Ni4Ag5 (space group I4/mmm) | r2SCAN meta-GGA | cell volume per atom 14 Å³/atom
2H-copper(I) aluminate (space group P6_3/mmc), aluminum-site selenium, substitution level 1/8 | r2SCAN+rVV10 (remark: doubtful: it includes the strain energy of another functional's geometry) | substitutional energy 11.1 eV
Sc2MnPd9 (space group P4/mmm), neutral oxygen interstitial, supercell size: 24 atoms, reference: pure elements | DFT (PBEsol) | energy of formation -0.7 eV
PdAu5Cu4 (space group Cmmm) | DFT (PBEsol) | bulk modulus K 175 GPa
Co2PdNi (space group P-6m2), neutral carbon interstitial, supercell size: 36 atoms, reference: pure elements | r2SCAN meta-GGA | energy of formation 0.6 eV
BaH2TeO2F4 (space group Pmn2_1), tellurium-site bismuth, substitution level 1/4 | SCAN+rVV10 | total spin magnetic moment of the cell 1.002 μ_B | largest single-site spin moment (m_max) 0.254 μ_B
Cu8In6Sn6Bi3Sb (space group Pm) | r2SCAN meta-GGA | near-Fermi-level density of states (DOS, window half-width ≈ 0.4 eV) 0.355 states/eV per atom | ΔE_mix vs. R3m Cu4In3Sn3Sb2 and R3m Cu4In3Sn3Bi2 -2.503 meV atom⁻¹
NbVO5 (space group Pnma), vanadium-site manganese, substitution level 1/4 | DFT (PBEsol) (remark: doubtful) | calculated largest gap near EF 0.768 eV